Calculated properties

[r²SCAN on HSE06 geometries] hexagonal gallium(III) nitride, interstitial Mo atom, charge state +3, total spin 3/2, point group approx. Cs: integrated spin density summed over all Ga sites = 0.19 electrons, integrated spin density summed over all Mo sites = 2.06 electrons, integrated spin density summed over all N sites = 0.75 electrons
[DFT-HSE06] zinc-blende gallium(III) phosphide (F-43m), Li replacing Ga, -1 charge state, S = 1/2, near-C3v symmetry: integrated spin density summed over all Ga sites = 0.05 electrons, integrated spin density summed over all Li sites = 0.06 electrons, integrated spin density summed over all P sites = 0.89 electrons